Computed values

Crystal; Space group; Case; Functional; Remark; Result
amorphous SiO2 with 4.1×10¹⁴ OH/cm²; -; "(ethylcyclopentadienyl)(pyrrolyl)ruthenium adsorbed on a full inhibitor layer of acetic acid (bound by AcOH + OH* → C2H3O2* + H2O; 3.4 per nm²), 1.45 nm² cell, gas at 10 Pa"; transition-state theory on ωB97M-V//r2SCAN+rVV10; "not checked against measurements; one patch of a glass that a learned potential made; the slab has a lower form; with estimated vibrations"; log10 θ_eq of the intact molecule at 250 °C, neglecting reactions -6.6
amorphous InGaZnO4 (cooled at 3 K/ps); -; O atom (of those within 4 Å) whose 1s level changes most at an O vacancy holding two H (charge 0); HSE06 ΔSCF on r2SCAN geometries; "not checked against measurements; a learned potential made the glass; some sites include a lasting rearrangement of the glass"; "mean O 1s core-level binding-energy shift over 7 sites (relative to the O mean in the defect-free film) -0.22 eV; minimum ΔE_B(O 1s) over 7 sites, referenced to the mean for O in the defect-free film -0.69 eV; O 1s chemical shift with respect to the average O 1s binding energy in the defect-free film, highest of 7 sites 0.25 eV; 1σ spread of the O 1s core-level binding-energy shift over 7 sites 0.36 eV"
reaction chain-C6* → CCCCC* + C* on Al/Ni-terminated NiAl(110); -; chain-C6: a chain of bare carbon atoms; RPBE//rev-vdW-DF2; not checked against measurements; energy of reaction with all species adsorbed separately 0.30 eV
isolated O⁰–I⁰ atom pair; -; lowest electronic state found, spin-unrestricted; scalar-relativistic r2SCAN; -; ⟨S^2⟩ at 1.8 Å separation 0.76
TaCl5 adsorbed on TiN(111), with a full layer of O in the places of the next N; -; coverage 1.08 per nm², intact; r2SCAN+rVV10; "not checked against measurements; an idealized termination"; adsorbate binding energy E_b (more negative = stronger binding) -0.52 eV
B2 LaMg; -; r2SCAN structure; r2SCAN with spin–orbit coupling + Boltzmann transport with a constant relaxation time; the same calculation in r2SCAN missed its lab check on Hall coefficients for a constant mean free path; ordinary R_H (295 K, B → 0) -1.84 ×10⁻¹⁰ m³/C
aqueous-phase ligand substitution step [MoO3(O2)]²⁻ + H2O2 ⇄ [MoO2(O2)2]²⁻ + H2O; -; ligand, in any protonation state: peroxide; LC-ωPBE-D3(BJ)/SMD//B3LYP-D4 with no outer waters; not checked against measurements, and ωB97M-V/SMD's mean absolute error on binding constants is 8.1 log units; logarithm of the equilibrium constant (log_10 K) at 25 °C 4.2
Hf0.5Zr0.5O2 (polar orthorhombic Pca2₁) doped with Ca on 3.12% of the cation sublattice and charge-balanced by vacancies on 1.56% of O sites; -; (001) film at 0% biaxial strain, one quasi-random Zr16Hf15CaO63 cell, single domain, axis 1 the long one and 3 along the polarization as counted from fluorite; r²SCAN; not checked against measurements; out-of-plane d33,f of a substrate-clamped film -3.14 pm/V
amorphous Al2O3/amorphous InGa3Zn2O8 heterostructure; -; "O atom (bonded to 2 Ga at 1.91 to 1.93 Å and 1 Zn at 1.98 Å; 4.2 Å into the amorphous InGa3Zn2O8 from the interface) in a stack"; PBEsol ΔSCF on HSE06 geometries; "atoms' shifts narrowly missed their lab check; one small model of the interface"; "O 1s BE shift (reference: mean peak position inside the amorphous InGa3Zn2O8 film) 0.72 eV; O 1s binding-energy shift in the initial-state approximation, referenced to the mean line inside the amorphous InGa3Zn2O8 layer 0.77 eV; final-state contribution to the O 1s core-level shift relative to the mean line inside the amorphous InGa3Zn2O8 -0.05 eV"
bare W(110); -; "reaction Hf(NMe2)4 → C8H23HfN4* + H* (by C-H scission; Hf(NMe2)4 = tetrakis(dimethylamido)hafnium) at a full inhibitor layer of acetic acid (bound by AcOH → C2H3O2* + ½ H2; 7.4 per nm²), less one molecule per cell,, 1.48 nm² cell"; r2SCAN+rVV10; not checked against measurements; "apparent activation energy relative to the separated reactants 1.66 eV; activation barrier relative to the adsorbed state 2.20 eV; shift of the transition-state energy by the inhibitor, inhibited less uninhibited surface, each at its best site 5.28 eV"
one Ga atom on free-standing graphene with a trivacancy; -; -; RPBE on r2SCAN+rVV10 geometries; "not checked against measurements; the path didn't fully converge; a trap on the path costs more to leave; leaving the opening costs more"; out-of-plane migration barrier through the layer from the landing site 0.38 eV
the gas-phase dissociative electron attachment e⁻ + TiCl(OMe)2 → Ti(OMe)2⁻ + Cl; -; -; r2SCAN-D4//ωB97X-D3(BJ); not checked against measurements; 0 K thermochemical limit for the reaction 4.68 eV
palladium (Pd); Fm-3m, no. 225; in shear on (111) along [1-10], other stresses relaxed; GGA-PBEsol; not checked against measurements; engineering shear strain γ at the ideal shear strength 16.5 %
gaseous ZrF3(AsH3); -; name: (arsine)trifluorozirconium; ωB97M-V//ωB97X-D3(BJ); not checked against measurements; adiabatic electron affinity EA_ad 0.70 eV
monoclinic (P21/c) ZrO2 with Si on 6.25% of the cation sites; -; clamped to the polar phase's (111) plane at +1% biaxial strain, in its own lowest orientation, one quasi-random Zr30Si2O64 cell; HSE06 on r2SCAN+rVV10 geometries; "not checked against measurements; the polar phase is strongly distorted; the monoclinic phase is strongly distorted"; energy referenced to the polar Pca21 film 24.6 meV per formula unit
Si(111) with one H bonded to every outermost Si atom; -; etch step (*Si)3SiH + HF(g) + H2O(g) → (*Si)2SiHF + *SiH + H2O(g) (HF breaking the Si-Si back bond, with H2O as the proton's relay), 1.15 nm² cell; transition-state theory on ωB97M-V//r2SCAN+rVV10; r2SCAN+rVV10 missed its lab check on barriers; "log10 of the unimolecular rate constant in s⁻¹ at 25 °C, adsorbed state to transition state -26.7; log10 of the unimolecular rate constant in s⁻¹ at 250 °C, adsorbed state to transition state -10.7; log10 of the unimolecular rate constant in s⁻¹ at 600 °C, adsorbed state to transition state -2.1"
Rh(111) (clean surface); -; "surface Rh atom (bonded to 2 H and 9 Rh; 0.1 Å above the adsorbate-free surface's top heavy atom) beside the adsorbed product of the step SiH3* → SiH2* + H* (earlier: SiH4 dissociates at its bond to H), coverage 1.01 per nm²"; r2SCAN+rVV10; "two H had left the Si atom beforehand, which the equation doesn't show; the product may have lower forms"; "minimum Rh–H bond length 1.84 Å; longest Rh–H bond 1.85 Å; shortest Rh–Rh bond length 2.62 Å; Rh-Rh bond length (max) 2.74 Å"
the intrinsic stacking fault on (111) in a random fcc Cu0.5Au0.5 alloy; -; without segregation; PBEsol on r2SCAN geometries; the same calculation in r2SCAN missed its lab check; stacking fault energy 50.9 mJ/m²
Si–Ge bond cleavage in SiH2(GeH3)-GeH3 (a cluster model of SiGe) by aqueous F⁻ in the presence of NH4⁺; -; 3 further explicit waters, etchant at 1 mol/L, its parts already together, direct path with no adduct; ωB97M-V/SMD//B3LYP-D4; "this method missed its lab check; no saddle was found, so a constrained structure stands in for it"; "ΔG(TS1) vs. separated reactants (Si-F forms, Si-Ge breaks, 25 °C) 90.3 kJ/mol; Gibbs free energy of TS2 (Si–O bond formation) relative to the separated reactants at 25 °C 72.7 kJ/mol"
cobalt disilicide (CoSi2); Fm-3m, no. 225; vanadium in an interstitial position; r2SCAN + defect scattering theory; not checked against measurements; specific residual resistivity (dilute limit) 10.5 μΩ cm per at.%
a-InGaZnO (In:Ga:Zn = 3:1:1); -; defect-free; LAK ΔSCF on r2SCAN geometries; "such values missed their lab check; a learned potential made the glass"; "change in the mean binding-energy difference O 1s less In 3d (relative to crystalline In2O3, highest of 4 quenched samples) 0.04 eV; spread (1 SD) of the change in the mean O 1s − In 3d core-level binding energy separation among 4 quenched structures 0.05 eV; change in the mean binding-energy difference O 1s less Zn 2p (relative to crystalline ZnO, mean over 4 quenched samples) -0.40 eV; change in the mean binding-energy difference O 1s less Zn 2p (relative to crystalline ZnO, lowest of 4 quenched samples) -0.47 eV; change in the mean binding-energy difference O 1s less Zn 2p (relative to crystalline ZnO, highest of 4 quenched samples) -0.33 eV; spread (1 SD) of the change in the mean O 1s − Zn 2p core-level binding energy separation among 4 quenched structures 0.06 eV"
unsupported (100) thin film of brookite-phase TiO2 with 6 cation layers; -; indexed on a 9.2 × 5.4 × 5.1 Å cell, with 1 HF taken up on each face per 28 Å² cell; r2SCAN+rVV10; not checked against measurements; "average bond length d_avg in cation layer 1 from the surface (mean of both sides of the slab) 1.886 Å; average bond length d_avg in cation layer 2 from the surface (mean of both sides of the slab) 1.941 Å; average bond length d_avg in cation layer 3 from the surface (mean of both sides of the slab) 1.944 Å"
extra calcium atom in organosilicate glass (SiCOH) in which every Si bears one methyl group; -; Fermi level at mid-gap; r²SCAN; "not checked against measurements; the glass is a bond-switching model"; thermodynamically stable charge state 2 e
isolated Li⁰–Ti⁰ atom pair; -; lowest electronic state found, head-on collision, by centre-of-mass energy; scalar-relativistic PBE0; not checked against measurements; "r_min(E = 1000 eV) 0.2535 Å; r_min(E = 3000 eV) 0.1385 Å"